Calculated properties

Task: estimate the GGA-PBE result for La substituting for Zr in rutile-type ZrO2 in P42/mnm (1 in 8) (remark: doubtful: it includes the strain energy of another functional's geometry).
Answer: ΔE_sub 3.14 eV

Q: What does GGA-PBEsol give for Si at the As position in hexagonal SrIn2As2 in P63/mmc, no. 194 (1 in every 12 substituted) (remark: doubtful)?
A: The ΔE_sub is 1.46 eV.

Task: estimate the MACE-MPA-0+D3(BJ) (machine-learned potential) result for Nb at the Mo position (site 2 of 4) in trigonal ordered MoS0.75Se1.25 in P3m1, no. 156 (1 in every 12 substituted).
Answer: ΔE_sub -0.47 eV

Task: estimate the PBEsol+D3 result for Ge substituting for In in a sheet of InGa3Se4 (1 in 4) (remark: doubtful: it includes the strain energy of another functional's geometry).
Answer: ΔE_sub 1.35 eV

Task: estimate the GGA-PBE result for S at the Cl position in rhombohedral KZn2BO3Cl2 in R32, no. 155 (1 in every 8 substituted) (remark: doubtful: it includes the strain energy of another functional's geometry).
Answer: ΔE_sub 3.06 eV

Q: What does PET-OMAD-S+D3(BJ) (machine-learned potential) give for Re at the W position (site 1 of 2) in orthorhombic ordered Mo0.25W0.75S2 in Imm2, no. 44 (1 in every 6 substituted)?
A: The ΔE_sub is 1.25 eV.

Task: estimate the GGA-PBEsol result for Br at the Se position (site 2 of 3) in monoclinic PtSeTe in Cm, no. 8 (1 in every 9 substituted).
Answer: ΔE_sub 0.48 eV

Q: What does GGA-PBEsol give for Al substituting for In in AuAg9In2 in P4/mmm (1 in 4) (remark: doubtful)?
A: The ΔE_sub is -0.07 eV.